We ran PET-OMat-S (machine-learned potential) on tetragonal Fe5PtPd4 (P4/mmm) and found that its single-crystal elastic constant C44 is 99.37 GPa, its Poisson's ratio ν_H in the Hill approximation is 0.278, its aggregate compressional wave velocity V_P is 4.830 km/s, its speed of sound (shear waves, polycrystal) is 2.680 km/s and its θ_D from elastic constants is 370.2 K.

When the (110) surface of Hf2Nb2Zn (I4/mmm) (9.4 Å film) is calculated with DFT-PBEsol, the surface energy per unit area is 2.04 J m⁻².

We ran r2SCAN+SOC on Ge_Ga (8-fold site) in monoclinic Au8Ga3Sn2 (C2/m) (1 in 6) (remark: doubtful: it includes the strain energy of another functional's geometry) and found that its ΔE_sub is 0.70 eV.

We ran DFT-HSE06 on a (100)-cut slab of Au3Ag8 (about 9 Å thick ({510} on the underlying cubic axes)) and found that its work function is 4.13 eV.

When the (11-20) surface of Ti2PtNiAl2 (P-6m2) (6.5 Å film) is calculated with DFT-PBEsol, the theoretical VBM–CBM gap is 0.00 eV.

We ran DFT-r2SCAN on As_Ge in tetragonal MnGaGe (P4/nmm) (1 in 8) and found that its unit-cell parameter a is 4.038 Å, its c is 5.893 Å, its average nearest-neighbor distance at the 9-coordinate dopant site is 2.731 Å and its relative change in mean atomic volume is 0.045 %.

When the (11-20) surface of Sn2Si7C (R3m) (7.7 Å film) is calculated with DFT (LDA), the work function is 4.61 eV.

We ran DFT-PBEsol on a rhombohedral Cd5SSeTe3(11-20) slab (R3m) (4.4 Å film) and found that its theoretical E_g (direct) is 1.989 eV.

We ran DFT-r2SCAN on a gamma-manganese selenide(10-10) slab (14.3 Å film) (remark: not the ground state) and found that its largest local magnetic moment (spin contribution) is 4.495 μ_B.

When neutral Vac_Si (site 2 of 7) in triclinic Si7C4Ge3 (P1) (28-atom cell, from the pure elements) is calculated with DFT-r2SCAN, the formation energy E_f is 1.17 eV.

We ran rMS-RPBEl on La_Sr in cubic Sr2MgAg (Fm-3m) (1 in 16) and found that its density of states within about 0.4 eV of the Fermi energy is 0.832 states/eV per atom.

We ran DFT-HSE06 on a tetragonal Ti4TaN4(100) slab (I4/m) (6.6 Å film) and found that its work function is 2.80 eV.

When a tetragonal HgTlCl(100) slab (P4/nmm) (8.7 Å film) is calculated with DFT-r2SCAN, the IP is 5.39 eV.

We ran MACE-MPA-0 (machine-learned potential) on YCoRuGe2 (I-4m2) and found that its formation energy from the elements is -0.63 eV per atom.

We ran DFT-r2SCAN on a hexagonal Zr3RhPd2Al3(10-10) slab (P-62m) (18.5 Å film) and found that its density of states within about 0.2 eV of the Fermi energy is 0.655 states/eV per atom.

When the (100) surface of Ag3Te (I4/mmm) (6.4 Å film) is calculated with PET-OMAD-S (machine-learned potential), the surface energy per unit area is 0.69 J m⁻².

When a neutral Ca vacancy in Ca2Pt3CuAl4 (P-4m2) (30-atom cell, from the pure elements) is calculated with DFT-r2SCAN, the formation energy E_f is 3.28 eV.

When a tetragonal LaCo2As2(101) slab (I4/mmm) (7.5 Å film) is calculated with WC, the net magnetic moment μ is 0.00 μB per atom.

We ran HISS on a half-Heusler ZrPdGe(110) slab (8.6 Å film) and found that its IP is 4.11 eV.

When a monoclinic InGa2AlSe6(001) slab (C2/c) (13.0 Å film) is calculated with DFT-HSE06, the IP is 6.49 eV.

When neutral Vac_Si in hexagonal La2Ni2GeSi (P-6m2) (24-atom cell, from the pure elements) is calculated with DFT-HSE06 (remark: doubtful: it includes the strain energy of another functional's geometry), the formation energy E_f is 2.43 eV.

We ran DFT-r2SCAN on LiNiSO4F (P-1) and found that its unit-cell parameter a is 5.114 Å, its lattice constant b is 5.360 Å and its c is 7.132 Å.

We ran HISS on the (110) surface of RhAg3Zn4 (P4/mmm) (10.8 Å film) and found that its theoretical VBM–CBM gap is 0.00 eV.

We ran DFT-PBEsol on a neutral Pt-on-Nb antisite in Nb2PtNi (P4/mmm) (32-atom cell, from the pure elements) and found that its formation energy E_f is -0.05 eV.

We ran DFT-HSE06 on neutral Va_S (next to 1 Hf and 2 V) in a sheet of Hf2VS4Te2 (27-atom cell) and found that its density of states within about 0.4 eV of the Fermi energy is 0.143 states/eV per atom, its spin polarization ratio near the Fermi energy is 48.57 %, its total spin moment m_s of the cell is 6.999 μ_B and its largest local magnetic moment (spin contribution) is 2.187 μ_B.

We ran DFT-r2SCAN on neutral Vac_Se (site 4 of 5) in trigonal Ga8Se5S3 (P3m1) (48-atom cell) and found that its theoretical widest band gap in the vicinity of the Fermi level is 0.798 eV and its theoretical E_LUMO − E_HOMO is 0.798 eV.

We ran AM05 on cubic RbVN2 (Fd-3m) and found that its single-crystal elastic constant C44 is 52.39 GPa and its Poisson's ratio ν_H in the Hill approximation is 0.343.

We ran MACE-MPA-0 (machine-learned potential) on orthorhombic Ni6TiSi2Ge2 (Amm2) and found that its bulk modulus is 164 GPa.

We ran MS-PBEl on Pb_Ag (11-fold site) in monoclinic La2Ag3Cu2 (C2/m) (1 in 12) and found that its density of states within about 0.4 eV of the Fermi energy is 0.581 states/eV per atom.

When neutral Vac_Ge in cubic HfFe2Ge (Fm-3m) (32-atom cell) is calculated with rMS-RPBEl (remark: doubtful: the moment doesn't fit the electron count, so bands are partly filled on this k-mesh), the total spin moment m_s of the cell is 25.79 μ_B and the largest local magnetic moment (spin contribution) is 2.396 μ_B.

When Ge substituting for In (site 2 of 5) in In5Al2P7 (P1) (1 in 10) is calculated with DFT-PBEsol, the ΔE_sub is 1.10 eV.

We ran r2SCAN+SOC on Pt_Au (12-fold site) in tetragonal Au5SiSb (P4/mmm) (1 in 20) and found that its density of states within about 0.4 eV of the Fermi energy is 0.275 states/eV per atom.